Calculated properties

DFT-PBEsol run on Fe5Ge2Si in Fmmm (remark: not the ground state) finished: volume = 11 Å³/atom
BEEF-vdW run on Hf4N3 in C2/m finished: volume = 13 Å³/atom
DFT-r2SCAN run on Hg7S2Te5 in R3m, at 1.5 GPa finished: volume = 32 Å³/atom
DFT-PBEsol run on Li3AuTe2 in I4132 finished: volume = 22 Å³/atom